Simulation summary

| crystal | method | remark | SD of the effective U over sites [eV] |
|---|---|---|---|
| nitrogen substituting for oxygen in amorphous gallium zinc oxide with Ga:Zn = 2:1 | HISS | a learned potential made the glass; not checked against measurements, and a related check on crystals missed; a single hole may be bound too weakly | 0.56 |